[r²SCAN with semicore states] amorphous Ga-Zn-O with Ga:Zn = 2:1, O atom (bonded to 2 Ga and 1 Zn at 1.84 to 1.93 Å), defect-free, melt-quenched sample 4 (remark: such values missed their lab check; a learned potential made the glass): ¹⁷O quadrupolar coupling constant C_Q = 5.56 MHz
[HSE06 on r²SCAN geometries] amorphous In-Ga-O with In:Ga = 1:2, In atom (bonded to 6 O; 3.35 Å from the defect) at an O vacancy (charge 0; the missing O was bonded to 1 In and 2 Ga; nearest metals Ga at 1.5 Å, In at 1.5 Å, Ga at 2.5 Å, Ga at 3.3 Å and In at 3.4 Å) (remark: such values missed their lab check, which had only other elements; a learned potential made the glass): ¹¹⁵In NQCC (C_Q) = 231 MHz
[RPBE//r²SCAN+rVV10] (-111)-oriented β-ZrF4 surface, reaction ZrI3* + F* + SiI4(g) → ZrI4* + SiFI3(g) at a top Zr atom (originally bonded to 6 F), periodic surface cell, 1.80 nm² in area (remark: not checked against measurements): reaction energy of the ligand's uptake = 0.40 eV
[r²SCAN+rVV10] P21/c Hf0.5Zr0.5O2 with 9.38% of the cations replaced by Ga and 9.38% by P, zero pressure, one Hf13Zr13Ga3P3O64 SQS: monoclinic cell angle = 101.0 deg, volume/cation = 34.61 Å^3
[HSE] baddeleyite-type HfO2, Hf monovacancy next to substitutional W on the Hf site (V_Hf–W_Hf), charge -3, spin 1/2, about C1 symmetry, nucleus: O with 3 Hf at 2.08 to 2.27 Å and 1 W at 2.31 Å, 2.31 Å from the atom with the most spin: smallest-magnitude principal value of the ¹⁷O hyperfine tensor = 0.22 MHz, ¹⁷O A-tensor eigenvalue of intermediate magnitude = -1.33 MHz, ¹⁷O HFC principal value Aii (greatest in magnitude) = -9.80 MHz, core-polarisation term of the isotropic ¹⁷O HFCC = 1.17 MHz
[r²SCAN+rVV10] a shorted capacitor of polar (Pca21) ZrO2 (111) between Ru(0001) electrodes, 6 cation planes thick, hcp Ru strained to fit the film, abrupt single-domain model, polarization counted from cubic fluorite, with 1/2 O removed and 1/2 F added for each outermost cation at its top interface, polarized toward the top interface (remark: not checked against measurements): normal component of the zero-field polarization for the geometry of the film's central layers, measured from centrosymmetric cubic fluorite = 34.1 μC/cm2, D at the film center = 34.6 μC/cm2, mid-film ε⊥ (vs. bulk clamped to the film's in-plane lattice) = 0.0 %, bulk value of the average out-of-plane cation–anion polar shift = 0.17 Å
[r²SCAN + T-matrix] ZnTe (F-43m), P on Te's site, charge -1 (remark: not checked against measurements; the defect's scattering is probably a little low; a charged defect's resonance can depend on the cell's size): lowest phonon scattering resonance frequency (sharp or broad) from phase-shift analysis = 2.5 THz
[PW6B95-D3(BJ)//ωB97X-D3(BJ)] reaction Si(CH3)3(N(CH3)2) + PH3 → CH3Si(CH3)2PH2 + HN(CH3)2 in the gas phase (remark: the same calculation in ωB97M-V missed its lab check on activation energies): ΔH‡(298 K) relative to separated reactants on the singlet surface = 140.2 kJ/mol
[G0W0@ωB97X-D3(BJ)//ωB97X-D3(BJ)] gaseous WPhCl5, name: pentachloro(phenyl)tungsten (remark: not checked against measurements): binding energy of occupied level 13 counted down from the HOMO, degenerate levels counted once = 13.9 eV, binding energy of occupied level 14 counted down from the HOMO, degenerate levels counted once = 14.3 eV, binding energy of occupied level 15 counted down from the HOMO, degenerate levels counted once = 14.7 eV, binding energy of occupied level 16 counted down from the HOMO, degenerate levels counted once = 14.8 eV, binding energy of occupied level 17 counted down from the HOMO, degenerate levels counted once = 15.0 eV, binding energy of occupied level 18 counted down from the HOMO, degenerate levels counted once = 15.4 eV
[PBEsol on r²SCAN geometries] RuSi (Pm-3m), substitutional Sn on the Si site (Sn_Si), chemical potentials bounded by the elemental phases or spontaneous vacancy formation, competing compounds not considered (remark: not checked against measurements): defect formation energy of dissolved Sn, Ru-rich chemical potentials, bulk Sn reference = 1.45 eV, defect formation energy of dissolved Sn, Si-rich chemical potentials, bulk Sn reference = 2.37 eV
[HSE06+D3(BJ)//r²SCAN+rVV10] a 2-atom Sb cluster on bare wurtzite ZnO(10-10), lowest form found, unreacted with the surface (remark: the same calculation in r2SCAN+rVV10 missed its lab check): energy released per atom when isolated adatoms aggregate into the cluster (positive if exothermic) = 0.82 eV, E_(N−1) + E1 − EN (adsorbed clusters and isolated adatom) = 1.64 eV, cohesive energy per atom of the adsorbed cluster, including its bonding to the surface, vs. free atoms (positive = bound) = 2.69 eV
[r²SCAN-D4//ωB97X-D3(BJ)] the reactant complex of the gas-phase abstraction Ti(N(CH3)2)3Cp + CH3 → Ti(CH3NCH2)(N(CH3)2)2Cp + CH4, doublet (remark: not checked against measurements): enthalpy relative to the separated reactants at 298 K = -6.4 kJ/mol
[r²SCAN+rVV10] α-cristobalite SiO2(101) with 4.9 single silanols per nm², reaction O-H* + SnMe(NMe2)3 → O-SnMe(NMe2)2* + HNMe2 (first ligand exchange), 1.63 nm² cell: vibrational zero-point contribution to the energy barrier from the adsorbed state = -0.04 eV, ΔZPE (separated reactants → transition state) = -0.01 eV, ZPE(adsorbed pre-reaction complex) − ZPE(separated reactants) = 0.03 eV, ZPE contribution to ΔE_rxn (separated products relative to separated reactants) = 0.03 eV
[PBE0-D3(BJ)/SMD//B3LYP-D4] scission of the Si-O bond of Si(C2H5)(CH3)2-OSiH3 by water in aqueous medium, with Si(C2H5)(CH3)2-OSiH3 a cluster model of a silylated oxide or low-k film, +3 explicit H2O, pure H2O, direct, no adduct (remark: this method missed its lab check): ΔG‡ at 25 °C (maximum rise in G from the reactants or any prior minimum) = 136.7 kJ/mol, log₁₀(k_TST/s⁻¹) per bond (pure H₂O, 25 °C) = -11.2
[transition-state theory on r²SCAN+rVV10] one adsorbed H atom on the bare (10-10) surface of GaN (remark: this method missed its lab check on barriers; the saddle lies beneath the surface): jump rate per path in the next-easiest direction after the easiest at 25 °C = 2.8e-24 s⁻¹, jump rate per path in the next-easiest direction after the easiest at 100 °C = 6.8e-17 s⁻¹, jump rate per path in the next-easiest direction after the easiest at 250 °C = 1.9e-08 s⁻¹, jump rate per path in the next-easiest direction after the easiest at 400 °C = 0.00091 s⁻¹
[LAK on r²SCAN geometries] amorphous In-Zn-O with In:Zn = 2:1, In atom (bonded to 5 O at 2.04 to 2.22 Å), defect-free, melt-quenched sample 7 (remark: such values missed their lab check, which had only other elements; a learned potential made the glass): ¹¹⁵In NQCC (C_Q) = 174 MHz
[PBEsol on HSE06 geometries] InP, In on the P site (In_P), charge +1, spin 3/2, about Td symmetry, nucleus: In with 3 P at 2.54 Å and 1 In at 2.84 Å, 2.84 Å from the atom with the most spin, mean of 4 alike: local spin population from Voronoi analysis = 0.196 electrons
[RPBE on r²SCAN geometries] BN, primary knock-on boron atom, hexagonal BN structure, atom with 3 N neighbours, 192 atoms at 0 K, lattice from r2SCAN+rVV10, recoil direction [1 -0.49 -0.51 -0.02] (31° from a bond), passing 0.1 Å from the B atom 2.5 Å along the path, one run with a 67.5 eV recoil (remark: not checked against measurements): max. PE over trajectory frames (perfect lattice taken as zero) = 47.96 eV
[harmonic transition-state theory on RPBE//rev-vdW-DF2] reaction TiCpCl3* → Ti(cyclo[CCHCHCHCH])Cl3* + H* on Si-terminated C54-TiSi2(111) precovered with 5.1 I per nm², slab area 1.36 × 10⁻¹⁴ cm² per cell (remark: the barrier may be too high, as the path starts above the reactants' lowest state; the surface itself rearranges; the layer rearranges into a higher form than its reference, and a lower one may exist; may be too fast, as any rise to the separated fragments isn't counted; the reactant is unbound in this method, so this means little): 200 °C forward rate constant, log10(k/s⁻¹) = -14.6, 300 °C forward rate constant, log10(k/s⁻¹) = -9.9, 400 °C forward rate constant, log10(k/s⁻¹) = -6.7
[r²SCAN-D4/SMD//B3LYP-D4 with no outer waters and a literature proton hydration energy] the aqueous equilibrium [Zr(C3H3O4)(OH)(H2O)4]²⁺ ⇌ [Zr(C3H2O4)(OH)(H2O)4]⁺ + H⁺, ligand, in any protonation state: malonate (remark: the same calculation in ωB97M-V/SMD missed its lab check; the method's mean absolute error on like measurements is 4.0 log units): pKa (25 °C) = -4.8
[r²SCAN] Ru at the coherent interface of Ir(111) with Ru(0001), solute coverage 1 atom per 0.77 nm², 1:1 coincidence cell, 0° rotation, Ru strained 0.5% and 0.5% (remark: not checked against measurements; an idealized interface, with no sites tried inside the Ru; the conductor would break within itself first): energy of segregation to the free ruthenium fracture surface from substitutional solution in bulk iridium (negative when exothermic) = 1.48 eV
[B3LYP-D4/C-PCM with 12 explicit outer waters] [VO(C6H6O7)(OH)(H2O)] in water, octahedral, singlet, ligand bound by 1 alcohol O and 2 carboxyl O, protonated at carboxyl O ×2; ligand, in any protonation state: citrate: mean V–O bond length to the ligand's alcohol group = 1.836 Å, V–O(ligand carboxyl) bond distance (mean) = 2.236 Å, average V–O(oxo) bond length = 1.583 Å, mean vanadium–oxygen distance for coordinated OH⁻ = 1.785 Å, mean V–O(aqua) distance = 1.988 Å, number of solute–H···OH₂ hydrogen bonds to the outer waters = 5
[LAK on r²SCAN geometries] amorphous In-Zn-O with In:Zn = 1:5, O atom (bonded to 2 In and 2 Zn; 2.67 Å from the defect) at an O vacancy holding one H (charge -1; as H on metal; the missing O was bonded to 1 In and 3 Zn; nearest metals Zn at 1.7 Å, Zn at 1.9 Å, In at 2.1 Å, Zn at 2.6 Å and Zn at 2.9 Å) (remark: such values missed their lab check; a learned potential made the glass; it may ionize in a larger cell; metals trap two of the electrons, and in HSE06 such forms are almost never as stable as charge +1): ¹⁷O quadrupolar coupling constant C_Q = 3.13 MHz
[DFT-LDA] polar orthorhombic (Pca21) HfO2 with Lu on 6.25% of the cation sites and compensating vacancies on 1.56% of the O sites, (111) film at 0% biaxial strain, one quasi-random Hf30Lu2O63 cell (remark: not checked against measurements): average clamped static dielectric constant = 20.9, static relative permittivity εr along the film normal at constant strain = 20.7, average high-frequency dielectric constant ε∞ = 5.09, εaa(0) at fixed strain, a being the long axis = 18.7, clamped static relative permittivity along b = 22.7, low-frequency dielectric constant along [001], the polar axis, at constant strain = 21.3